Simulation summary

Pd4PtIn (space group Cmmm) / r2SCAN meta-GGA / enthalpy of formation: -0.3 eV per atom